Calculations on InGaZnO4 (space group R3m) with 4% Ge substitution on the Zn sublattice (4.9×10²⁰ cm⁻³) (crystalline, Ga and Zn in distinct layers, ordered neutral dopants, lattice constants fixed at pristine r2SCAN values, SOC neglected) with r²SCAN (remark: not checked against measurements) yield a M_rms·V_cell for dopant scattering of electrons (q = 0.50 Å⁻¹, states 0.80 eV from E_c) of 110 eV Å³.
With HSE, we obtain for an As vacancy with added H near the interface of Al2O3 on As-terminated In0.5Ga0.5As(001) (1.1 Å into the In0.5Ga0.5As from interface 1, the upper As-terminated (001) face of In0.5Ga0.5As against Al2O3) (remark: one site in one model; not checked against measurements) an energy of reaction for passivation, with the atomic chemical potential fixed by H2 molecules and E_F at the centre of the In0.5Ga0.5As band gap (negative if energy is released) of -0.58 eV.
With PBE0-D3(BJ)/SMD//B3LYP-D4, we obtain for Si-O bond breaking by H3PO4(aq) plus H3O⁺(aq) in SiO2 modeled as a Si(OSiH3)2(OH)-OSiH3 cluster (associative reaction path, 1 M etchant as a preformed complex, 3 added explicit waters) (remark: this method missed its lab check) a complexation free energy at 25 °C (reactant complex minus separated reactants) of 29.6 kJ mol⁻¹, a Gibbs energy of activation Δ‡G for TS1 measured from the isolated reactants (formation of the Si-O bond, 25 °C) of 64.3 kJ mol⁻¹, a free energy of intermediate 1 (adduct) at 25 °C with respect to the separated reactants of 55.4 kJ mol⁻¹, a G(TS2) − G(separated reactants) for H transfer at 25 °C of 77.1 kJ mol⁻¹, a ΔG(IM2) relative to isolated reactants (adduct, T = 25 °C) of 74.6 kJ mol⁻¹ and a Gibbs energy ΔG at 25 °C of the third intermediate (an adduct) referenced to infinitely separated reactants of 72.3 kJ mol⁻¹.
With r2SCAN+rVV10, we obtain for a polar tetragonal (P4mm) KNbO3(001) slab between the (001) faces of two short-circuited silver electrodes (17 cation planes thick, ending in NbO2, fcc Ag strained to fit the film, started as one domain, polarity named as it started) (remark: not checked against measurements; the film split into two opposed domains, so its polarization and field are only means) a relative change in out-of-plane lattice spacing from bulk to film center at the same in-plane lattice of -0.8 %.
Calculations on InAlP2 (P-4m2) with Si on 12.5% of the Al sites (1.4×10²¹ cm⁻³) (ordered alloy, periodic array of neutral dopants, at the undoped r2SCAN lattice, no spin-orbit coupling) with TASK on r2SCAN geometries (remark: the same calculation in HSE06 missed its lab check) yield a Drude effective mass in the c direction of the dopant-free host with the same number of electrons in rigid bands of 0.381 m_e and an optical effective mass for E ⊥ c (pure host, rigid bands, equal electron count) of 0.504 m_e.
Calculations on CH3(ad) on a Rh(211) slab preloaded with 1.7 C5H4Et groups per nm² (A = 1.78 nm²) with r2SCAN+rVV10//rev-vdW-DF2 (remark: the same calculation in rev-vdW-DF2 missed its lab check on clean surfaces; the slab's lower magnetic state isn't used) yield an adsorption energy ΔE_ads (exothermic negative) of -2.37 eV.
Calculations on the elementary step *OH → *H + *O on Ir(100) with harmonic transition-state theory on rev-vdW-DF2 (remark: this method missed its lab check on barriers) yield a log10 of the forward rate constant in s⁻¹ at 200 °C of 6.2, a log10 of the forward rate constant in s⁻¹ at 300 °C of 7.4, a log10 of the forward rate constant in s⁻¹ at 400 °C of 8.3 and a common logarithm of the rate constant of the back reaction in s⁻¹ per site, at 300 °C and unit coverages of 6.5.
With r2SCAN on HSE06 geometries, we obtain for B on Ga's site next to Mn on Ga's site in wurtzite GaN in P63mc (charge 0, spin 2, about C1 symmetry, nucleus: N with 3 Ga at 1.92 to 1.94 Å and 1 Mn at 2.00 Å, 2.0 Å from the atom with the most spin) (remark: in a test radical the isotropic part was over 25% off the all-electron value) an isotropic ¹⁴N hfcc of 3.67 MHz and a nitrogen-14 anisotropic hyperfine parameter (A∥ − a)/2 of -0.66 MHz.
Calculations on the reaction HfH(NH2)CpCl* → HfHCpCl* + NH2* on Hf/N-terminated HfN(100) with r2SCAN+rVV10//rev-vdW-DF2 (remark: the same calculation in rev-vdW-DF2 missed its lab check) yield a forward activation barrier from the adsorbed reactant of 0.91 eV.
With optB88-vdW//rev-vdW-DF2, we obtain for the reaction 3 Pt(s) + Zn(C2H5)2(g) → Pt3Zn(s) + 3/2 C(s) + 5/2 CH4(g) (remark: this method missed its lab check, putting depositions too far uphill) a ZPE-uncorrected reaction energy (electronic energies only) of -3.54 eV, a ΔG_rxn (200 °C, each gas at 1 bar) of -4.30 eV, a ΔG_rxn (300 °C, each gas at 1 bar) of -4.44 eV and a ΔG_rxn (400 °C, each gas at 1 bar) of -4.58 eV.
With rev-vdW-DF2, we obtain for the reaction Ru(MeCp)2* → Ru(MeCp)* + (MeCp)* on Ru(0001) precovered with 10.1 H per nm² (A = 1.59 nm²) (remark: this method missed its lab check on clean surfaces' barriers; the search may have missed a lower arrangement of the layer; the clean surface was searched harder than the layer; DFT didn't follow the whole path; the clean surface's value is doubtful) a coverage-induced shift of the transition-state energy from its clean-surface value, both relative to the gas phase of 0.40 eV.
With HISS, we obtain for a vacant O site with NH introduced, near the interface of amorphous HfO2 on amorphous InGaZn4O7 (0.6 Å into the a-InGaZn4O7 from interface 1) (remark: one site in one model; a metastable level in HSE06; the glass itself may hold the carrier; the passivant doesn't stay bonded at the defect; includes a wider rearrangement of the stack; the same calculation in HSE06 missed its lab check) a (+4/+3) charge transition level above the a-InGaZn4O7 VBM of 3.35 eV.
Calculations on an O atom (bonded to 3 In; 3.24 Å from the defect) at interstitial H (charge +1; as a hydroxyl; nearest metals In at 2.3 Å, In at 2.5 Å, In at 2.6 Å, Zn at 2.7 Å and In at 2.8 Å) in amorphous 3:2:1 indium-gallium-zinc oxide with r²SCAN (remark: not checked against measurements; a learned potential made the glass; without the cell's charged background, about 0.2 eV higher per unit of positive charge; with the core hole its sign may differ) yield an initial-state chemical shift of the O 1s binding energy from its mean in the defect-free film of -0.30 eV and a change in the atom's initial-state O 1s binding energy on introducing the defect of 0.15 eV.
With r2SCAN+rVV10, we obtain for the etch step *Zr + *OH + HCl(g) + H2O(g) → *Zr-Cl + H2O(g) + H2O(g) (HCl turning OH into H2O, with H2O as the proton's relay) on hydroxylated monoclinic ZrO2(-111) at 2.3 terminal OH nm⁻², 2.3 bridging OH nm⁻² and 2.3 H2O nm⁻² (in-plane cell area of 1.33 nm²) (remark: not checked against measurements) a coadsorption energy E_coads of both reactant molecules (negative = bound) of -1.45 eV, an E(separated products) − E(separated reactants) of -0.42 eV, a net energy change from separated reactants to separated products at the best site located of -0.49 eV, an energy of the adsorbed products relative to the separated reactants of -2.06 eV and an energy required to desorb both gaseous products of 1.65 eV.
Calculations on an H atom (neighbours Zn at 1.74 Å (which has 3 O), In at 1.95 Å (4 O); nearest O at 2.56 and 2.77 Å) at an O vacancy holding one H (charge +1; as H on metal; the missing O was bonded to 2 In and 2 Zn; nearest metals Zn at 1.9 Å, In at 2.1 Å, In at 2.2 Å, Zn at 2.7 Å and Zn at 3.4 Å) in non-crystalline In-Zn oxide of metal composition In:Zn = 1:2 with r²SCAN (remark: such values missed their lab check, which had only other elements; a learned potential made the glass; includes a lasting rearrangement of the glass) yield a ²H C_Q of 0.044 MHz and a quadrupolar asymmetry parameter η_Q of 0.56.
Calculations on an S atom (in C2H5S; bonded to C, and to Al of the surface; accepting 2 H bonds from O) of reacted EtSH (split into C2H5S (on Al) and H (on O)) on OH-terminated α-Al2O3(1-102) with terminal and bridging OH densities of 4.1 and 4.1 nm⁻², respectively (adsorbate coverage of 0.82 per nm²) with r2SCAN ΔSCF on r2SCAN+rVV10 geometries (remark: its lab check passed, but had no case like this; other products may be lower) yield a S 2p3/2 binding energy (referenced to the vacuum level of the adsorbate-free surface, calibrated to one measured line) of 166.78 eV.